First-principles data

A complex of aluminum-site hafnium and aluminum-site scandium in Al1 N1 (charge -1, spin 1, about Cs symmetry, nucleus: Al with 4 N at 1.88 to 1.90 Å, 5.39 Å from the atom with the most spin, mean of 2 alike) was studied in HSE (remark: the isotropic part lacks core polarization), where its ²⁷Al principal hyperfine constant Aii (smallest in magnitude) equals 4.39 MHz, its principal ²⁷Al hyperfine coupling of second-largest magnitude equals 4.41 MHz and its largest-magnitude principal value of the ²⁷Al hyperfine tensor equals 5.35 MHz.